DFT results

r2SCAN meta-GGA gives In_Au in AuO2Pd (space group #194) (1 in 8) a DOS near E_F (about ±0.4 eV) of 0.557 states/eV per atom.

GGA-PBEsol gives Bi_Ge in C2GeSi3 (space group #3) (1 in 4) a DOS near E_F (about ±0.4 eV) of 0.099 states/eV per atom.

TM gives HfNi4P2 (space group #136) a DOS near E_F (about ±0.4 eV) of 0.678 states/eV per atom.

HISS gives Zr_Hf× in Al4C6Hf2Zr (space group #166) (52-atom cell) (remark: doubtful) a DOS near E_F (about ±0.4 eV) of 0.088 states/eV per atom.

HSE06 hybrid DFT gives V_Sn× in LaMgSn (space group #139) (30-atom cell) a DOS near E_F (about ±0.4 eV) of 0.447 states/eV per atom.

DFT-LDA predicts that GaMgPd2 (space group #123) has a DOS near E_F (about ±0.4 eV) of 0.390 states/eV per atom.

SCAN predicts that In_Al in AlCr3 (space group #223) (12.5% In) has a DOS near E_F (about ±0.4 eV) of 0.664 states/eV per atom.

r2SCAN meta-GGA gives C2HfN2Ti7 (space group #25) a DOS near E_F (about ±0.4 eV) of 0.528 states/eV per atom.

r2SCAN+SOC gives IrMo3Ta4 (space group #47) a DOS near E_F (about ±0.4 eV) of 0.509 states/eV per atom.

DFT-LDA predicts that Co_Nb× in Co2CuNb (space group #225) (32-atom cell) has a DOS near E_F (about ±0.4 eV) of 0.835 states/eV per atom, a spin polarisation near the Fermi level of -14.97 %, a total magnetic moment per cell of 3.448 Bohr magnetons and a largest single-site spin moment (m_max) of 1.665 Bohr magnetons.

r2SCAN meta-GGA gives CGeSn2 (space group #115) a DOS near E_F (about ±0.4 eV) of 0.137 states/eV per atom and a ΔH_mix relative to SnC (F-43m) and SnGe (F-43m) of 255.8 meV/atom.

HSE06 hybrid DFT gives N8Ti3Zr5 (space group #10) a DOS near E_F (about ±0.4 eV) of 0.311 states/eV per atom.

r2SCAN+rVV10 gives Zn_Mg in Ga2MgNb (space group #123) (1 in 8) a DOS near E_F (about ±0.4 eV) of 0.471 states/eV per atom.

r2SCAN meta-GGA predicts that Hf_Ca in Ca2Pt9Sr (space group #12) (1 in 6) has a DOS near E_F (about ±0.4 eV) of 0.566 states/eV per atom.

Measurements on MnPt (P4/mmm) find an ordered moment of 4.3 μB (tetragonal, for Mn, 290 K). rVV10 gives MnPt (space group #123) (remark: doubtful: the run may have ended in a false, metastable or unconverged electronic or spin state) a DOS near E_F (about ±0.4 eV) of 0.690 states/eV per atom and a largest single-site spin moment (m_max) of 3.346 Bohr magnetons.

GGA-PBEsol predicts that Ge3Si2C (space group I-4m2) has a DOS near E_F (about ±0.4 eV) of 0.087 states/eV per atom.